initially bare Al(110), after adsorbing 4.4 S per nm², removal of one surface atom as Al(g), 0.90 nm² cell by rev-vdW-DF2//r2SCAN+rVV10 (remark: not checked against measurements; a rebuilt layer, which a real surface needn't reach; an upper bound) -> E_rem, lowest value among the sites found, any ligands sourced from the surface 3.05 eV